DFT results

stibnite Sb2S3 (No. 62), interstitial Mo atom (Mo(i)) | HSE06 (remark: this charge state isn't settled) | r_min(Mo–S), charge state q = +6: 2.15 Å | r_min(Mo–S), charge state q = +5: 2.15 Å | r_min(Mo–S), charge state q = +3: 2.45 Å | r_min(Mo–S), charge state q = -2: 2.42 Å | r_min(Mo–S), charge state q = -3: 2.47 Å
2H-WS2 (No. 194), interstitial Mo atom (Mo(i)) | HSE06 | r_min(Mo–S), charge state q = +2: 2.47 Å | r_min(Mo–S), charge state q = 0: 2.27 Å | r_min(Mo–S), charge state q = -1: 2.23 Å